First-principles data

BaMg3Pt2 (C2/m, monoclinic) was studied in r2SCAN meta-GGA, where its nearest-neighbour Mg–Pt distance equals 2.58 Å and its nearest-neighbour Ba–Pt distance equals 3.37 Å.

CdGaAsS (R3m) was studied in r2SCAN meta-GGA, where its Pugh ratio (K/G) equals 2.13, its longitudinal sound velocity vL equals 4.62 km/s, its transverse acoustic velocity equals 2.48 km/s, its average sound velocity equals 2.77 km/s, its Debye temperature TD equals 286 K and its κL,min equals 0.64 W m-1 K-1.